Within SevenNet-0 (machine-learned potential), Y2GeSiO7 [Cm] is found to have a VRH shear modulus G of 49.45 GPa and a VRH Young's modulus of 131.6 GPa.
ZnSiO3 [C2/m] was studied in GGA-PBE, where its VRH shear modulus G equals 53.43 GPa, its VRH Young's modulus equals 137.8 GPa, its highest phonon frequency at q = 0 for the cell used in the calculation equals 844.9 cm^-1, its ν (Hill average) equals 0.289, its longitudinal sound velocity vl (polycrystalline) equals 6.392 km s⁻¹ and its shear sound speed (polycrystalline) equals 3.482 km s⁻¹.
Within MACE-MPA-0 (machine-learned potential), CoNiAl2 [P21] is found to have a VRH shear modulus G of 82.55 GPa, a VRH Young's modulus of 210.5 GPa, a ν (Hill average) of 0.275, a longitudinal sound velocity vl (polycrystalline) of 6.735 km s⁻¹, a shear sound speed (polycrystalline) of 3.751 km s⁻¹ and a θD^el of 541.1 K.
Ta5NbC3 [Cm] was studied in MACE-MPA-0 (machine-learned potential), where its VRH shear modulus G equals 113.1 GPa, its VRH Young's modulus equals 299.7 GPa, its highest phonon frequency at q = 0 for the cell used in the calculation equals 627.1 cm^-1, its ν (Hill average) equals 0.325, its longitudinal sound velocity vl (polycrystalline) equals 5.651 km s⁻¹ and its shear sound speed (polycrystalline) equals 2.875 km s⁻¹.
IrNi2Cu [Pmmm] was studied in PET-OMat-S (machine-learned potential), where its VRH shear modulus G equals 87.94 GPa, its VRH Young's modulus equals 230.4 GPa, its ν (Hill average) equals 0.310, its longitudinal sound velocity vl (polycrystalline) equals 4.992 km s⁻¹, its shear sound speed (polycrystalline) equals 2.619 km s⁻¹ and its θD^el equals 380.1 K.
Y2Pt2BiSb [R3m] was studied in PET-OMat-S (machine-learned potential), where its VRH shear modulus G equals 46.62 GPa, its VRH Young's modulus equals 120.0 GPa, its elastic tensor component C11 equals 157.7 GPa, its elastic tensor component C12 equals 63.33 GPa, its elastic tensor component C13 equals 61.00 GPa and its elastic tensor component C33 equals 159.5 GPa.
Al3Ag [Pm-3m] was studied in MACE-MPA-0 (machine-learned potential), where its VRH shear modulus G equals 11.09 GPa, its VRH Young's modulus equals 31.78 GPa, its mixing enthalpy (reference states: Al and Ag, both in space group Fm-3m) equals 37.63 meV per atom, its ν (Hill average) equals 0.432, its longitudinal sound velocity vl (polycrystalline) equals 4.454 km s⁻¹ and its shear sound speed (polycrystalline) equals 1.537 km s⁻¹.
InGa5As2PSb3 [Cm] was studied in SevenNet-l3i5 (machine-learned potential), where its VRH shear modulus G equals 23.56 GPa, its VRH Young's modulus equals 60.26 GPa, its highest phonon frequency at q = 0 for the cell used in the calculation equals 319.9 cm^-1 and its enthalpy of mixing ΔH_mix from the Cm end members InGa5As3Sb3 and InGa5P3Sb3 equals -1.442 meV per atom.
Within PBE+D3(BJ), BiBr3 [C2/m] is found to have a VRH shear modulus G of 5.30 GPa and a VRH Young's modulus of 13.64 GPa.
Within LDA, ScGaIn2O6 [R3] is found to have a VRH shear modulus G of 75.60 GPa, a VRH Young's modulus of 200.9 GPa, an elastic tensor component C11 of 329.2 GPa, an elastic tensor component C12 of 171.7 GPa, an elastic tensor component C13 of 131.1 GPa and an elastic tensor component C33 of 257.4 GPa.
Within MACE-MPA-0 (machine-learned potential), Zr3Ti4PdSi8 [Pm] is found to have a VRH shear modulus G of 69.38 GPa and a VRH Young's modulus of 177.5 GPa.
Within GGA-PBE, Ca2SiCO6 [R32] is found to have a VRH shear modulus G of 29.93 GPa, a VRH Young's modulus of 78.38 GPa, a highest phonon frequency at q = 0 for the cell used in the calculation of 1347 cm^-1, an enthalpy of mixing ΔH_mix from the R-3c end members CaCO3 and CaSiO3 of 26.63 meV per atom, a ν (Hill average) of 0.310 and a longitudinal sound velocity vl (polycrystalline) of 6.406 km s⁻¹.